Calculated properties

rev-vdW-DF2 run on C14 ZrMn2, spin-polarized, FM finished: volume per atom = 14 A^3/atom
SG4 run on MgPb4SSe4 (space group I4/m, no. 87), -0.5% (001) biaxial strain (remark: doubtful: the k-points may have missed a band edge, or a crossing of bands) finished: calculated lowest direct band-gap energy E_dir = 0.801 eV
vdW-DF-cx run on Sr3MnN3 (space group P6_3/m, no. 176), spin-polarized, FM finished: DOS near E_F (about ±0.4 eV) = 0.469 states/eV per atom, electron spin polarization in an energy window around E_F = 55.20 %, largest local spin magnetic moment μ_spin = 1.054 μ_B
PET-MAD-S 1.6 (machine-learned potential) run on Zn5CdS2Se4 (space group P1, no. 1) finished: min. optical phonon freq. at Γ (imag. as negative) = 53.61 1/cm